Simulation summary

Formula  Space group  Functional  Result
MgHfTaN3 (10-10)  P63mc, no. 186  r2SCAN meta-GGA  surface energy σ 2.12 J m⁻²
NbVZn4Ga2 (113)  P4/mmm, no. 123  r2SCAN meta-GGA  work function φ 4.41 eV